Simulation summary

Within DD-PBE0 on HSE06 geometries, As on N's site next to F on N's site in wurtzite GaN [P63mc] (charge +1, spin 1/2, about C1 symmetry, nucleus: Ga with 3 N at 1.92 to 1.94 Å, 2.9 Å from the atom with the most spin) (remark: this charge is never the stable one; the isotropic part lacks core polarization) is found to have a ⁶⁹Ga isotropic hyperfine coupling of 341 MHz and a dipolar hyperfine coupling T(⁶⁹Ga) (A∥ = A_iso + 2T) of 40.8 MHz.
Vanadium on the Ga site in beta-Ga2O3 [C2/m, no. 12] (charge +1, spin 1/2, on the Ga site with 6 O at a mean 2.00 Å, about Cs symmetry, nucleus: Ga with 4 O at 1.82 to 1.87 Å, 3.32 Å from the atom with the most spin, mean of 2 alike) was studied in DD-PBE0 on HSE06 geometries (remark: the isotropic part lacks core polarization), where its ⁶⁹Ga isotropic hyperfine coupling equals 43.8 MHz and its dipolar hyperfine coupling T(⁶⁹Ga) (A∥ = A_iso + 2T) equals 2.22 MHz.